vdW-DF predicts that AgCuGeO₃ (No. 25) (remark: doubtful: it includes the strain energy of another functional's geometry) has a formation energy of -0.84 eV/atom. RPBE gives YV3O6 (R3) (remark: doubtful: it includes the strain energy of another functional's geometry) a formation energy of -2.35 eV/atom.